Task: estimate the PBEsol result for Ti3VS8 [Immm].
Answer: density of states within about 0.4 eV of the Fermi level 0.460 states/eV per atom, spin polarisation near the Fermi level 4.37 %, highest zone-centre vibration of the computed cell 407.6 cm⁻¹ and largest spin moment on one atom 0.096 μB

Q: What does PBEsol give for a silicon atom occupying an indium lattice site (next to 3 P and 1 Sb) in In2Al4P3Sb3 [P3m1] (1 in 8)?
A: The lattice constant a is 4.186 Å, the lattice constant c is 20.49 Å, the mean distance from the doped site to its 4 nearest neighbours is 2.396 Å and the change in volume per atom is -1.228 %.